DFT results

δ-tungsten mononitride, dilute Au impurity by DFT (r2SCAN) (remark: it replaces W; with a chemical potential of 0.0 eV for the replaced atom) → heat of solution from its element 1.95 eV
Sc₃CoGa₅ intermetallic in P6̄2m, dilute Si impurity by DFT (r2SCAN) (remark: it replaces Ga; with a chemical potential of -0.79 eV for the replaced atom) → heat of solution from its element -1.06 eV
cubic tantalum nitride, dilute substitutional titanium on the tantalum site by DFT (r2SCAN) (remark: with a chemical potential of -0.6 eV for the replaced atom) → heat of solution from its element -2.89 eV
yttrium bismuth oxide (Y₂BiO₂) in I4/mmm, dilute Ir impurity by DFT (r2SCAN) (remark: it replaces Bi; with a chemical potential of -0.93 eV for the replaced atom) → heat of solution from its element 1.39 eV